First-principles data

gaseous SiCl(OH)2, name: chlorodihydroxosilicon by ωB97M-V//ωB97X-D3(BJ) -> change in the cation's energy on relaxing from the neutral's geometry -1.49 eV, change in the anion's energy on relaxing from the neutral's geometry -0.99 eV
gaseous IrCp(CO)(PMe3), name: carbonyl(cyclopentadienyl)(trimethylphosphine)iridium by ωB97M-V//ωB97X-D3(BJ) -> change in the cation's energy on relaxing from the neutral's geometry -0.35 eV